First-principles data

Q: What does a collision-limit estimate on CCSD(T)//PBE0-D3(BJ) give for the gas-phase reaction PtCpMe3 → PtCpMe2 + Me (remark: not checked against measurements)?
A: The log10 of an upper bound on the high-pressure rate constant in s⁻¹ (200 °C) is -6.1, the log10 of an upper bound on the high-pressure rate constant in s⁻¹ (300 °C) is -1.8 and the log10 of an upper bound on the high-pressure rate constant in s⁻¹ (400 °C) is 1.2.

Task: estimate the LAK on r2SCAN geometries result for a Ga atom (bonded to 4 O; 2.97 Å from the defect) at interstitial H (charge -1; as H on metal; nearest metals Ga at 1.5 Å, Zn at 2.7 Å, Ga at 2.8 Å, Ga at 3.0 Å and In at 3.0 Å) in low-density amorphous structure of InGaZnO4 at 5.24 grams per cubic centimetre (remark: such values missed their lab check; a learned potential made the glass; usually not the lowest form at this charge).
Answer: quadrupole coupling C_Q of ⁷¹Ga 25.4 MHz